First-principles data

crystal  space group  case  theory  average electron effective mass [m_e]
SnAg2BaS4  I222  (001)-plane biaxial strain: +0.5%  WC  0.29